Simulation summary

amorphous-phase InGaZnO<sub>4</sub>, one N2 molecule, at the limiting aperture of a single model cell, centered 1.25 Å from the closest atom of the undeformed glass, with a nearest contact of 2.21 Å from diffusant N to network O
functional: transition-state theory on r²SCAN+rVV10
remark: not checked against measurements; a learned potential made the glass; bonds of the glass change; what the saddle joins is unconfirmed; the barrier is only a lower bound for its path; a lower path may be missing; uncertain by an order of magnitude or more; a real film may be far more permeable
log_10 of the 25 °C dilute-gas permeability through that cell, expressed in mol s⁻¹ m⁻¹ Pa⁻¹: -82.0
log_10 of the 200 °C dilute-gas permeability through that cell, expressed in mol s⁻¹ m⁻¹ Pa⁻¹: -57.1
log_10 of the 400 °C dilute-gas permeability through that cell, expressed in mol s⁻¹ m⁻¹ Pa⁻¹: -44.5

amorphous-phase GeO<sub>2</sub>, one H2O molecule
functional: transition-state theory on rev-vdW-DF2 on r²SCAN+rVV10 geometries
remark: not checked against measurements; a learned potential made the glass; may hold only below about 10^-1 Pa; uncertain by an order of magnitude or more; a real film may be far more permeable; in some cells what the saddle joins is unconfirmed, or one of the path's saddles is unconfirmed, so the barrier may be too low, or a lower path may be missing, or the gas only turns or shifts at the saddle
log10 permeability in mol/(m s Pa) at 25 °C (dilute-gas limit, median of 5 cells): -16.9

amorphous SiCN:H dielectric whose H atomic fraction is 21% (represented by Si<sub>46</sub>N<sub>32</sub>C<sub>26</sub>H<sub>28</sub>), one H2O molecule, at one cell's bottleneck, in a ring of 10 Si, 6 C and 4 N atoms, centred 1.71 Å from the nearest atom of the undisturbed glass, closest contact H to H 1.60 Å
functional: transition-state theory on r²SCAN+rVV10
remark: not checked against measurements; the glass is a bond-switching model; may hold only below about 10^1 Pa; for the intact gas, which may also react with the glass; uncertain by an order of magnitude or more; a real film may be far more permeable
log_10 of the 25 °C dilute-gas permeability through that cell, expressed in mol s⁻¹ m⁻¹ Pa⁻¹: -16.0

amorphous-phase GeSe, one H2 molecule
functional: transition-state theory on r²SCAN+rVV10
remark: not checked against measurements; a learned potential made the glass; uncertain by an order of magnitude or more; a real film may be far more permeable; in some cells the top is approximate, as no saddle converged, or a lower path may be missing
log10 permeability in mol/(m s Pa) at 25 °C (dilute-gas limit, median of 5 cells): -26.6
log10 permeability in mol/(m s Pa) at 200 °C (dilute-gas limit, median of 5 cells): -21.5
log10 permeability in mol/(m s Pa) at 400 °C (dilute-gas limit, median of 5 cells): -18.8

amorphous-phase MgSiO<sub>3</sub>, one H2O molecule, at one cell's bottleneck, in a ring of 1 Mg, 5 Si and 6 O atoms, centred 1.23 Å from the nearest atom of the undisturbed glass, closest contact H to O 1.51 Å
functional: transition-state theory on r²SCAN+rVV10
remark: not checked against measurements; a learned potential made the glass; bonds of the glass change; may hold only below about 10^-10 Pa; for the intact gas, which may also react with the glass; one of the path's saddles is unconfirmed, so the barrier may be too low; a lower path may be missing; uncertain by an order of magnitude or more; a real film may be far more permeable
log_10 of the 25 °C dilute-gas permeability through that cell, expressed in mol s⁻¹ m⁻¹ Pa⁻¹: -33.2

amorphous-phase Hf<sub>2</sub>Si<sub>2</sub>O<sub>5</sub>N<sub>2</sub>, one N2 molecule
functional: transition-state theory on PBE0-D3(BJ) on r²SCAN+rVV10 geometries
remark: not checked against measurements; a learned potential made the glass; for the intact gas, which may also react with the glass; uncertain by an order of magnitude or more; a real film may be far more permeable; in some cells the barrier is only a lower bound for its path, or the gas is partly an ion, which semilocal DFT favours
log10 permeability in mol/(m s Pa) at 25 °C (dilute-gas limit, median of 5 cells): -67.0
log10 permeability in mol/(m s Pa) at 200 °C (dilute-gas limit, median of 5 cells): -48.0
log10 permeability in mol/(m s Pa) at 400 °C (dilute-gas limit, median of 5 cells): -38.4
log10 permeability in mol/(m s Pa) at 900 °C (dilute-gas limit, median of 5 cells): -28.6

amorphous-phase TiSi<sub>2</sub>O<sub>6</sub>, one Ar atom, at one cell's bottleneck, in a ring of 2 Ti, 4 Si and 6 O atoms, centred 2.19 Å from the nearest atom of the undisturbed glass, closest contact Ar to O 2.67 Å
functional: transition-state theory on r²SCAN+rVV10
remark: not checked against measurements; a learned potential made the glass; bonds of the glass change; uncertain by an order of magnitude or more; a real film may be far more permeable
log_10 of the 25 °C dilute-gas permeability through that cell, expressed in mol s⁻¹ m⁻¹ Pa⁻¹: -34.0
log_10 of the 200 °C dilute-gas permeability through that cell, expressed in mol s⁻¹ m⁻¹ Pa⁻¹: -26.7
log_10 of the 400 °C dilute-gas permeability through that cell, expressed in mol s⁻¹ m⁻¹ Pa⁻¹: -23.0
log_10 of the 900 °C dilute-gas permeability through that cell, expressed in mol s⁻¹ m⁻¹ Pa⁻¹: -19.2